With DFT (r2SCAN), we obtain for a C vacancy near the interface of SiO2 on 4H-SiC(1-100) (in 4H-SiC, 5.6 Å from interface 1, site coordinated by 4 Si) (remark: one site in one model; a metastable level in HSE06; not converged with the cell's size; an unsure charge correction; the same calculation in HSE06 missed its lab check) a transition level above valence band of 4H-SiC (0/-2) of 1.87 eV, a transition level above valence band of 4H-SiC (-1/-2) of 1.53 eV and a transition level above valence band of 4H-SiC (-2/-3) of 2.04 eV.